CuOsCl6 (copper osmium chloride) in C2/m, no. 12 / r²SCAN+rVV10 / nearest-neighbour Os–Cl distance 2.27 Å / nearest-neighbour Cu–Cl distance 2.28 Å
ScCuSi2 (scandium copper silicide) in Cmcm, no. 63 / r2SCAN / smallest silicon–silicon separation d_min 2.26 Å / nearest-neighbour Cu–Si distance 2.32 Å / nearest-neighbour Sc–Si distance 2.92 Å
La4Co2Ni in I-42d / r2SCAN / nearest-neighbour La–Co distance 2.64 Å / nearest-neighbour La–Ni distance 2.82 Å
Ra3In4O9 in R-3m / r2SCAN / nearest-neighbour In–O distance 2.13 Å / nearest-neighbour Ra–O distance 2.78 Å
Mn(BH4)2 (manganese borohydride) in I41/acd, no. 142 / r2SCAN / nearest-neighbour B–H distance 1.22 Å / nearest-neighbour Mn–H distance 2.01 Å
Tl3Er3US8 in R-3m / r²SCAN+rVV10 / nearest-neighbour Er–S distance 2.71 Å / nearest-neighbour U–S distance 2.71 Å / nearest-neighbour Tl–S distance 3.22 Å
W2MoNiB3 (tungsten molybdenum nickel boride) in Cmcm, no. 63 / r2SCAN / smallest boron–boron separation d_min 1.87 Å / nearest-neighbour Ni–B distance 2.08 Å / nearest-neighbour W–B distance 2.30 Å / nearest-neighbour Mo–B distance 2.35 Å
ScMn6Sn2Ge4 (scandium manganese tin germanide) in P6/mmm, no. 191 / r2SCAN / nearest-neighbour Mn–Ge distance 2.54 Å / nearest-neighbour Mn–Sn distance 2.72 Å / nearest-neighbour Sc–Sn distance 2.78 Å
FeSn2O2Cl2 in C2/m / r²SCAN+U+rVV10 / nearest-neighbour Fe–O distance 2.02 Å / nearest-neighbour Sn–O distance 2.20 Å / nearest-neighbour Fe–Cl distance 2.54 Å
intermetallic Mg3Ni2RhIn3 in P-62m, no. 189 / r2SCAN / nearest-neighbour Mg–Rh distance 2.62 Å / nearest-neighbour Mg–Ni distance 2.73 Å / nearest-neighbour Ni–In distance 2.82 Å
Hf2PdAl3 in P63/mmc / r2SCAN / nearest-neighbour Pd–Al distance 2.60 Å / nearest-neighbour Hf–Al distance 3.04 Å
C6H4Cl2O2 in P21/c, no. 14 / r²SCAN+rVV10 / nearest-neighbour H–O distance 0.97 Å / nearest-neighbour C–H distance 1.08 Å / nearest-neighbour C–O distance 1.35 Å / smallest carbon–carbon separation d_min 1.39 Å / nearest-neighbour C–Cl distance 1.73 Å
intermetallic Hf5Ir3 in P6122, no. 178 / r2SCAN / nearest-neighbour Hf–Ir distance 2.68 Å
CrIrTe in Cmcm / r²SCAN+rVV10 / smallest chromium–chromium separation d_min 2.53 Å / nearest-neighbour Cr–Ir distance 2.57 Å / nearest-neighbour Ir–Te distance 2.66 Å
intermetallic Hf2NiPt in Amm2, no. 38 / r2SCAN / nearest-neighbour Hf–Ni distance 2.66 Å / nearest-neighbour Hf–Pt distance 2.73 Å
BeCoSi2O6 in Ibam, no. 72 / r²SCAN+U / nearest-neighbour Si–O distance 1.62 Å / nearest-neighbour Be–O distance 1.63 Å / nearest-neighbour Co–O distance 1.97 Å
intermetallic Mg5Ga4Bi in P4/mmm, no. 123 / r2SCAN / nearest-neighbour Mg–Ga distance 2.89 Å / smallest bismuth–bismuth separation d_min 3.31 Å
intermetallic MgGa12Al6 in R-3, no. 148 / r2SCAN / smallest gallium–gallium separation d_min 2.83 Å / nearest-neighbour Ga–Al distance 2.84 Å / nearest-neighbour Mg–Ga distance 2.93 Å
VRuSi (vanadium ruthenium silicide) in Ima2, no. 46 / r2SCAN / nearest-neighbour Ru–Si distance 2.36 Å / nearest-neighbour V–Si distance 2.49 Å
BaSrVF6 (barium strontium vanadium fluoride) in P-31c, no. 163 / r²SCAN+U / nearest-neighbour V–F distance 2.10 Å / nearest-neighbour Sr–F distance 2.41 Å / nearest-neighbour Ba–F distance 2.61 Å
LaPtAs (lanthanum platinum arsenide) in P63/mmc, no. 194 / r2SCAN / nearest-neighbour Pt–As distance 2.52 Å / nearest-neighbour La–Pt distance 3.25 Å
intermetallic Ba8IrPtAu2 in P2/m, no. 10 / r2SCAN / nearest-neighbour Ba–Ir distance 3.04 Å / nearest-neighbour Ba–Pt distance 3.12 Å / nearest-neighbour Ba–Au distance 3.26 Å
intermetallic MgTiNi2 in P4/mmm, no. 123 / r2SCAN / nearest-neighbour Ti–Ni distance 2.51 Å / nearest-neighbour Mg–Ni distance 2.74 Å
Zr2TiGe2 (zirconium titanium germanide) in P4/mbm, no. 127 / r2SCAN / smallest germanium–germanium separation d_min 2.60 Å / nearest-neighbour Zr–Ge distance 2.72 Å / nearest-neighbour Ti–Ge distance 2.73 Å